Simulation summary

MS0 run on In3Se4 in R-3m finished: N(E) within ~0.4 eV of E_F = 0.169 states/eV per atom
HSEsol run on AlZn7Ba2 in P-4m2 finished: N(E) within ~0.4 eV of E_F = 0.534 states/eV per atom
r2SCAN+SOC run on CuNiSr2As2 in P-6m2, neutral vacant As site (next to 3 Ni), supercell size: 24 atoms (remark: doubtful) finished: N(E) within ~0.4 eV of E_F = 0.429 states/eV per atom
HSE06 hybrid DFT run on Pt4SSe2Te5 in P3m1, neutral vacant Se site (site 2 of 2), supercell size: 36 atoms finished: N(E) within ~0.4 eV of E_F = 0.311 states/eV per atom
r2SCAN meta-GGA run on Bi2O2Te in I4/mmm, Co substituting for Bi, 1 in 10 finished: N(E) within ~0.4 eV of E_F = 0.158 states/eV per atom, spin polarisation in the vicinity of the Fermi level = -1.80 %, net spin magnetisation per cell = 3.004 μ_B, highest spin moment of any atom = 2.563 μ_B
HSE06 hybrid DFT run on Al9Cu2Ni2Pt2 in P3m1, neutral vacant Pt site (site 1 of 2), supercell size: 45 atoms finished: N(E) within ~0.4 eV of E_F = 0.160 states/eV per atom
HISS run on Al5Cu3Ir2 in C2/m finished: N(E) within ~0.4 eV of E_F = 0.244 states/eV per atom
HSE06 hybrid DFT run on Al3CoRhIr in P4mm, substitutional Ag on the Ir site, site fraction 1/4 finished: N(E) within ~0.4 eV of E_F = 0.168 states/eV per atom, spin polarisation in the vicinity of the Fermi level = 19.98 %, net spin magnetisation per cell = 4.296 μ_B, highest spin moment of any atom = 1.448 μ_B
rev-vdW-DF2 run on Bi2Te3-type diindium tritelluride, substitutional Si on the Te site (6-fold site), site fraction 1/21 finished: N(E) within ~0.4 eV of E_F = 0.508 states/eV per atom
mTASK run on Sn3Rh9Y3Si2 in P-62m, neutral vacant Si site, supercell size: 34 atoms finished: N(E) within ~0.4 eV of E_F = 0.341 states/eV per atom
HISS run on Ca3Mg2Au3 in P-31m finished: N(E) within ~0.4 eV of E_F = 0.428 states/eV per atom
HISS run on ThSi2-type yttrium disilicide in I4_1/amd, substitutional Mn on the Y site, site fraction 1/10 finished: N(E) within ~0.4 eV of E_F = 0.340 states/eV per atom, spin polarisation in the vicinity of the Fermi level = 0.65 %, net spin magnetisation per cell = 4.608 μ_B, highest spin moment of any atom = 4.525 μ_B
LDA (VWN) run on Ni15Fe4Mn in P4/mmm, substitutional Mo on the Fe site (site 1 of 2), 25% Mo substitution finished: N(E) within ~0.4 eV of E_F = 0.963 states/eV per atom, spin polarisation in the vicinity of the Fermi level = -30.53 %, net spin magnetisation per cell = 18.84 μ_B, highest spin moment of any atom = 3.269 μ_B
HISS run on GaPt9Hf2 in P4/mmm, neutral vacant Pt site (site 3 of 4), supercell size: 24 atoms finished: N(E) within ~0.4 eV of E_F = 0.309 states/eV per atom
SOGGA run on CaCu7O12 in Im-3, neutral Cu vacancy (6-fold site), 40-atom cell finished: N(E) within ~0.4 eV of E_F = 0.716 states/eV per atom
MS0 run on NaZr2AsTe2 in R-3m, Ta substituting for Zr, 1 in 8 finished: N(E) within ~0.4 eV of E_F = 0.274 states/eV per atom